Ti3GaC (Pm-3m) by PET-OMAD-S (machine-learned potential) → shear modulus (VRH average) 80.34 GPa, E_VRH 203.9 GPa, single-crystal elastic constant C11 306.2 GPa, single-crystal elastic constant C12 67.70 GPa, single-crystal elastic constant C44 61.37 GPa, largest normal-mode wavenumber at the simulation cell's Brillouin-zone center 721.9 cm-1
Ba2HfZrP4 (P2/m) by MACE-MPA-0 (machine-learned potential) → shear modulus (VRH average) 44.61 GPa, E_VRH 110.7 GPa, ν_VRH 0.241, polycrystalline P-wave velocity 4.840 km/s, polycrystalline transverse sound velocity 2.828 km/s, elastic Debye temperature θ_D 319.9 K
NbZrCN (Pmm2) by PET-OMat-S (machine-learned potential) → shear modulus (VRH average) 130.2 GPa, E_VRH 331.5 GPa, ν_VRH 0.273, polycrystalline P-wave velocity 7.509 km/s, polycrystalline transverse sound velocity 4.197 km/s, elastic Debye temperature θ_D 611.0 K
MgZnO2 (P-4m2) by DFT (LDA) → shear modulus (VRH average) 44.76 GPa, E_VRH 121.7 GPa, single-crystal elastic constant C11 232.3 GPa, single-crystal elastic constant C12 79.48 GPa, single-crystal elastic constant C13 130.4 GPa
Cd2Be2S3Se (Amm2) by PET-OMAD-S (machine-learned potential) → shear modulus (VRH average) 30.00 GPa, E_VRH 78.87 GPa, largest normal-mode wavenumber at the simulation cell's Brillouin-zone center 534.0 cm-1, ν_VRH 0.315, polycrystalline P-wave velocity 5.007 km/s, polycrystalline transverse sound velocity 2.604 km/s
FrCsAgAlCl6 (F-43m) by DFT-PBEsol → shear modulus (VRH average) 11.74 GPa, E_VRH 31.52 GPa, single-crystal elastic constant C11 44.67 GPa, single-crystal elastic constant C12 27.79 GPa, single-crystal elastic constant C44 14.64 GPa
TiMoCu (P4/nmm) by EAM (force field) → shear modulus (VRH average) 67.00 GPa, E_VRH 173.4 GPa, single-crystal elastic constant C11 213.3 GPa, single-crystal elastic constant C12 112.7 GPa, single-crystal elastic constant C13 107.9 GPa, single-crystal elastic constant C33 185.6 GPa
HfTi2GeO8 (C2/m) by DFT-PBEsol → shear modulus (VRH average) 113.3 GPa, E_VRH 291.4 GPa, ν_VRH 0.285, polycrystalline P-wave velocity 7.800 km/s, polycrystalline transverse sound velocity 4.276 km/s
Ti2Ru4AgAl3 (P4mm) by PET-OMat-S (machine-learned potential) → shear modulus (VRH average) 72.01 GPa, E_VRH 187.2 GPa, single-crystal elastic constant C11 291.9 GPa, single-crystal elastic constant C12 102.8 GPa, single-crystal elastic constant C13 125.4 GPa, single-crystal elastic constant C33 163.7 GPa
CaCdAg4 (F-43m) by MACE-MPA-0 (machine-learned potential) → shear modulus (VRH average) 21.55 GPa, E_VRH 57.54 GPa, single-crystal elastic constant C11 77.52 GPa, single-crystal elastic constant C12 48.25 GPa, single-crystal elastic constant C44 27.94 GPa, ν_VRH 0.335
LaInSe2 (Amm2) by DFT (LDA) → shear modulus (VRH average) 38.21 GPa, E_VRH 96.79 GPa, ν_VRH 0.267, polycrystalline P-wave velocity 4.174 km/s, polycrystalline transverse sound velocity 2.354 km/s, elastic Debye temperature θ_D 267.4 K
AgSnSb (F-43m) by DFT-PBEsol → shear modulus (VRH average) 14.40 GPa, E_VRH 40.36 GPa, single-crystal elastic constant C11 99.44 GPa, single-crystal elastic constant C12 52.15 GPa, single-crystal elastic constant C44 10.22 GPa, ν_VRH 0.401
BaZnIn (C2/m) by PET-OMat-S (machine-learned potential) (remark: doubtful: it relaxed to a cell whose proportions differ from the given one's by over 8%) → shear modulus (VRH average) 13.25 GPa, E_VRH 33.98 GPa, ν_VRH 0.283, polycrystalline P-wave velocity 2.763 km/s, polycrystalline transverse sound velocity 1.521 km/s, elastic Debye temperature θ_D 161.2 K
Sc5AlN6 (Pmmm) by DFT-PBEsol → shear modulus (VRH average) 161.9 GPa, E_VRH 389.0 GPa, ν_VRH 0.201, polycrystalline P-wave velocity 10.01 km/s, polycrystalline transverse sound velocity 6.124 km/s, elastic Debye temperature θ_D 911.8 K
SrCaSn4Se6 (C2/m) by PET-OMAD-S (machine-learned potential) → shear modulus (VRH average) 24.18 GPa, E_VRH 61.72 GPa, largest normal-mode wavenumber at the simulation cell's Brillouin-zone center 191.9 cm-1, E_mix (ref. CaSn2Se3 and SrSn2Se3, both Immm) -0.942 meV atom⁻¹, ν_VRH 0.276, polycrystalline P-wave velocity 3.767 km/s
BeCu2Cl4 (I-42m) by PET-OMat-S+D3(BJ) (machine-learned potential) → shear modulus (VRH average) 12.11 GPa, E_VRH 32.55 GPa, single-crystal elastic constant C11 43.82 GPa, single-crystal elastic constant C12 23.22 GPa, single-crystal elastic constant C13 34.02 GPa, single-crystal elastic constant C33 53.29 GPa